Computed values

α-cristobalite SiO2(101) with a single-silanol density of 4.9 nm⁻², reaction Ge-O-H* + InMe3 → Ge-O-InMe2* + CH4 (next cycle's ligand exchange; following O-H* + GeCl4 → O-GeCl3* + HCl and then O-GeCl3* + H2O → O-GeCl2(OH)* + HCl and then O-GeCl2(OH)* + H2O → O-GeCl(OH)2* + HCl and then O-GeCl(OH)2* + H2O → O-Ge(OH)3* + HCl; the grafted Ge is bonded to one O of the surface), periodic cell with a 1.63 nm² cross section by HSE06-D3(BJ)//r2SCAN+rVV10 (remark: r2SCAN+rVV10 missed its lab check on barriers) -> activation barrier (from the adsorbed state) 0.70 eV, transition-state energy (relative to the separated reactants) -0.20 eV, reverse barrier (from the adsorbed products) 1.51 eV, overall barrier (largest rise from any state to a later one, desorption included) 0.70 eV